the reaction Mo(NH3)Br2* → Mo(HBr)(NH2)Br* on Mo/N-terminated β-Mo2N(001) by RPBE//rev-vdW-DF2 → activation barrier from the adsorbed reactant 1.84 eV
bare Mo(110) surface, reaction MoO2Cl2 → MoO2Cl* + Cl* at a full inhibitor layer of hexanethiol (bound by HexSH → C6H13* + S* + ½ H2; 2.6 per nm²), 10 Pa gas pressure, 1.54 nm² cell by transition-state theory on rev-vdW-DF2//r²SCAN+rVV10 (remark: not checked against measurements; a higher saddle may lie on the way; from a constrained structure, not a true saddle; the inhibitors move aside, over an unknown barrier; with estimated vibrations) → log10 of the rate constant of the reaction from the adsorbed state in s⁻¹ (400 °C) 11.1